According to one-shot HSE06 on r2SCAN+rVV10 orbitals and geometries, a freestanding anatase (I41/amd) TiO2 (101) slab with 6 cation layers (dopants in the second cation layer: 1 Mg for Ti and 1 O vacancy in a bare 2×1 cell of 39 Å²) (remark: not checked against measurements) has a solution energy (taking up rock-salt MgO and giving off rutile TiO2) of 1.285 eV per Mg.
At the LDA on r2SCAN+rVV10 geometries level, an isolated ZnO(0001) slab of 7 cation planes built from the P6_3mc wurtzite phase (2×2 cell, 2 OH⁻ on the positive face and 2 H⁺ on the negative face, 1 Mg substituting Zn per 36 Å² cell, dopants in the outermost cation layer of the negative face) (remark: not checked against measurements) shows a solution energy (taking up rock-salt MgO and giving off wurtzite ZnO) of 0.275 eV per Mg.
At the r2SCAN+rVV10 level, a free-standing (100) film of 6 cation layers cut from polar orthorhombic (Pca21) ZrO2 (polar axis c, 1×2 cell, bare, doped with 1 Mg for Zr and 1 O vacancy per 51 Å² cell, dopants in the outermost cation layer) (remark: not checked against measurements; the doped film is only metastable) shows a Mg substitution energy, rocksalt MgO consumed and monoclinic ZrO2 produced of 0.326 eV per Mg and a doping-induced change in the vacuum level difference (dopant-side surface minus opposite surface) of -0.01 eV.